Simulation summary

| formula | space group | system | method | result |
|---|---|---|---|---|
| MgZnSe2 | P3m1 | under -0.8% of biaxial strain in the (0001) plane | PBEsol | lattice parameter a 4.053 Å; cell parameter along the c axis 6.752 Å |
| ordered InP0.4As0.2Sb0.4 | Cm, No. 8 | - | r2SCAN | cell volume per atom 30 Å³ per atom |